As substituting for Si at the Σ13 (510)[001] symmetric tilt grain boundary in diamond-cubic Si, substituting for Si 2.0 Å from the boundary plane, charge +1, one solute atom per 1.51 nm²
functional: r2SCAN
remark: not checked against measurements; no finite-size charge correction
ΔE_seg (bulk Si substitutional reference, negative = exothermic segregation): -0.04 eV